Calculated properties

Crystal; Case; Functional; E(1-/0) - E_VBM [eV]; E_CBM - E(1-/0) [eV]; E(2-/1-) - E_VBM [eV]; E_CBM - E(2-/1-) [eV]
double perovskite Ba₂ScTaO₆; titanium-on-tantalum substitution; r2SCAN with HSE06 band edges; 0.77; 3.89; 4.55; 0.11